the gas-phase ion-pair formation e⁻ + CuCp(NCMe) → Cu(NCMe)⁺ + Cp⁻ + e⁻ (NCMe: acetonitrile) was studied in r²SCAN-D4//ωB97X-D3(BJ) (remark: not checked against measurements), where its 0 K thermochemical limit for the reaction equals 7.63 eV.
Within B2GP-PLYP-D3(BJ)//ωB97X-D3(BJ), the gas-phase ion-pair formation e⁻ + WCl5(SMe) → WCl5⁻ + SMe⁺ + e⁻ (remark: not checked against measurements) is found to have a 0 K thermochemical limit for the reaction of 7.63 eV.
Within B2GP-PLYP-D3(BJ)//ωB97X-D3(BJ), the polar dissociation of an isolated Mo(C6H6)(CO)2 molecule to Mo(CO)2⁻ and C6H6⁺ by electron impact (remark: not checked against measurements) is found to have a 0 K thermochemical limit for the reaction of 11.08 eV.
Within r²SCAN-D4//ωB97X-D3(BJ), the gas-phase dissociative ionization e⁻ + ZrCl2(OtBu) → ZrCl2⁺ + OtBu + 2 e⁻ (remark: not checked against measurements) is found to have a 0 K thermochemical limit for the reaction of 12.45 eV.
Within ωB97M-V//ωB97X-D3(BJ), neutral loss of PF3 on electron ionization of gaseous Co(CO)(NO)(PF3) (products: Co(CO)(NO)⁺ + PF3 + 2 e⁻) (remark: not checked against measurements; spin-contaminated) is found to have a 0 K thermochemical limit for the reaction of 8.33 eV.
the GeH3⁻ + GeH3 channel of DEA to gaseous Ge2H6 was studied in r²SCAN-D4//ωB97X-D3(BJ) (remark: not checked against measurements), where its 0 K thermochemical limit for the reaction equals 1.25 eV.
the gas-phase dissociative ionization e⁻ + MgCl(NEt2) → MgCl + NEt2⁺ (rearranged) + 2 e⁻ was studied in ωB97M-V//ωB97X-D3(BJ) (remark: not checked against measurements), where its 0 K thermochemical limit for the reaction equals 8.15 eV.
the reaction IrClBr2(g) + e⁻ → IrClBr⁺(g) + Br(g) + 2e⁻ was studied in r²SCAN-D4//ωB97X-D3(BJ) (remark: not checked against measurements; a ground state's spin is unsure), where its 0 K thermochemical limit for the reaction equals 11.84 eV.
the gas-phase dissociative ionization e⁻ + SbH2(vinyl) → SbH(vinyl)⁺ + H + 2 e⁻ was studied in CCSD(T)//ωB97X-D3(BJ) (remark: not checked against measurements), where its 0 K thermochemical limit for the reaction equals 10.50 eV.
the gas-phase dissociative electron attachment e⁻ + MoMeF2 → MoF2⁻ + CH3 was studied in B2GP-PLYP-D3(BJ)//ωB97X-D3(BJ) (remark: not checked against measurements; a ground state's spin is unsure), where its 0 K thermochemical limit for the reaction equals 1.25 eV.
Within r²SCAN-D4//ωB97X-D3(BJ), the gas-phase dissociative electron attachment e⁻ + BrCN → CN + Br⁻ (parent molecule: cyanogen bromide) (remark: not checked against measurements) is found to have a 0 K thermochemical limit for the reaction of 0.51 eV.
the electron-capture-induced dissociation of vapor-phase Te(SH) into SH and Te⁻ was studied in CCSD(T)//ωB97X-D3(BJ) (remark: not checked against measurements), where its 0 K thermochemical limit for the reaction equals 0.32 eV.
Within B2GP-PLYP-D3(BJ)//ωB97X-D3(BJ), the gas-phase electron-impact dissociative ionization PtBr2(CO)2 + e⁻ → CO⁺ + PtBr2(CO) + 2e⁻ (remark: not checked against measurements) is found to have a 0 K thermochemical limit for the reaction of 15.85 eV.
Within B2GP-PLYP-D3(BJ)//ωB97X-D3(BJ), the reaction SiFClI(g) + e⁻ → SiClI⁺(g) + F(g) + 2e⁻ (remark: not checked against measurements) is found to have a 0 K thermochemical limit for the reaction of 13.67 eV.
the gas-phase ion-pair formation e⁻ + Hf(NMe2)3(OMe) → Hf(NMe2)2(OMe)⁺ + NMe2⁻ + e⁻ was studied in PBE0-D3(BJ)//ωB97X-D3(BJ) (remark: not checked against measurements), where its 0 K thermochemical limit for the reaction equals 8.97 eV.
Within r²SCAN-D4//ωB97X-D3(BJ), the gas-phase dissociative ionization e⁻ + ScH(NHMe)2 → Sc(NHMe)2 + H⁺ + 2 e⁻ (remark: not checked against measurements) is found to have a 0 K thermochemical limit for the reaction of 16.70 eV.
the gas-phase dissociative ionization e⁻ + ZrCl3(SMe) → ZrCl2(SMe)⁺ + Cl + 2 e⁻ was studied in B2GP-PLYP-D3(BJ)//ωB97X-D3(BJ) (remark: not checked against measurements), where its 0 K thermochemical limit for the reaction equals 12.22 eV.
the gas-phase dissociative electron attachment e⁻ + AsMe2Ph → AsMePh + CH3⁻ was studied in PBE0-D3(BJ)//ωB97X-D3(BJ) (remark: not checked against measurements), where its 0 K thermochemical limit for the reaction equals 2.65 eV.
the gas-phase dissociative ionization e⁻ + GaH2(SMe) → GaH(SMe)⁺ + H + 2 e⁻ was studied in CCSD(T)//ωB97X-D3(BJ) (remark: not checked against measurements), where its 0 K thermochemical limit for the reaction equals 10.27 eV.
the gas-phase dissociative electron attachment e⁻ + GeH2(NMe2)2 → GeH(NMe2)2 + H⁻ was studied in ωB97M-V//ωB97X-D3(BJ) (remark: not checked against measurements), where its 0 K thermochemical limit for the reaction equals 2.64 eV.
Within B2GP-PLYP-D3(BJ)//ωB97X-D3(BJ), the gas-phase dissociative ionization e⁻ + CCl2 → CCl⁺ + Cl + 2 e⁻ (remark: this method's mean absolute error is over its lab check's limit) is found to have a 0 K thermochemical limit for the reaction of 12.10 eV.
Within r²SCAN-D4//ωB97X-D3(BJ), the gas-phase dissociative ionization e⁻ + SiF3(dmp) → SiF3 + dmp⁺ (rearranged) + 2 e⁻ (dmp: 3-dimethylaminopropyl) (remark: not checked against measurements) is found to have a 0 K thermochemical limit for the reaction of 9.20 eV.
the gas-phase dissociative ionization e⁻ + InMe(nBu) → In(nBu)⁺ + CH3 + 2 e⁻ was studied in r²SCAN-D4//ωB97X-D3(BJ) (remark: not checked against measurements), where its 0 K thermochemical limit for the reaction equals 7.81 eV.
the gas-phase dissociative electron attachment e⁻ + SiH2Et2 → SiHEt2 + H⁻ was studied in B2GP-PLYP-D3(BJ)//ωB97X-D3(BJ) (remark: not checked against measurements), where its 0 K thermochemical limit for the reaction equals 3.37 eV.
neutral loss of OH on electron ionization of gaseous WO(OH) (products: WO⁺ + OH + 2 e⁻) was studied in r²SCAN-D4//ωB97X-D3(BJ) (remark: not checked against measurements), where its 0 K thermochemical limit for the reaction equals 12.83 eV.
the reaction O2CH(g) + e⁻ → CO2⁺(g) + H(g) + 2e⁻ (parent molecule: the neutral radical of the formato ligand) was studied in ωB97M-V//ωB97X-D3(BJ) (remark: not checked against measurements), where its 0 K thermochemical limit for the reaction equals 13.13 eV.
Within PBE0-D3(BJ)//ωB97X-D3(BJ), the gas-phase dissociative electron attachment e⁻ + InMe2(O2CH) → InMe2 + O2CH⁻ (remark: not checked against measurements) is found to have a 0 K thermochemical limit for the reaction of 1.13 eV.
the gas-phase dissociative ionization e⁻ + BaCl2 → BaCl⁺ + Cl + 2 e⁻ was studied in PBE0-D3(BJ)//ωB97X-D3(BJ) (remark: not checked against measurements), where its 0 K thermochemical limit for the reaction equals 9.90 eV.
the gas-phase dissociative ionization e⁻ + Ir(MeCp)(CO) → Ir(MeCp) + CO⁺ + 2 e⁻ was studied in r²SCAN-D4//ωB97X-D3(BJ) (remark: not checked against measurements; a ground state's spin is unsure), where its 0 K thermochemical limit for the reaction equals 17.19 eV.
the gas-phase ion-pair formation e⁻ + AlH3(AsH3) → AlH2(AsH3)⁺ + H⁻ + e⁻ was studied in PBE0-D3(BJ)//ωB97X-D3(BJ) (remark: not checked against measurements), where its 0 K thermochemical limit for the reaction equals 8.84 eV.
Within ωB97M-V//ωB97X-D3(BJ), the gas-phase dissociative ionization e⁻ + Al(iPr) → Al + iPr⁺ + 2 e⁻ (remark: not checked against measurements) is found to have a 0 K thermochemical limit for the reaction of 9.85 eV.
the gas-phase dissociative ionization e⁻ + GaMe2(vinyl) → GaMe2 + C2H3⁺ + 2 e⁻ was studied in PBE0-D3(BJ)//ωB97X-D3(BJ) (remark: not checked against measurements), where its 0 K thermochemical limit for the reaction equals 12.19 eV.